Simulation summary

compound	space group	functional	average Nb Bader charge [e]	average Ni Bader charge [e]	average Si Bader charge [e]
tetragonal Nb9Ni4Si	I4/mcm	r2SCAN	0.54	-0.93	-1.13